First-principles data

uncovered (110) face of tantalum, surface Ta atom (bonded to 2 H and 10 Ta; level with the adsorbate-free surface's top heavy atom; one of 3 alike) beside reacted trisilylamine (split into H3NSi3 (on Ta) and 6 × H (on Ta)), surface concentration Γ = 0.81 nm⁻²; r²SCAN+rVV10 (remark: other products may be lower); shortest Ta-H bond distance 2.01 Å; max. Ta-H bond distance 2.03 Å; shortest Ta–Ta bond length 2.81 Å; largest bond length d(Ta–Ta) 3.31 Å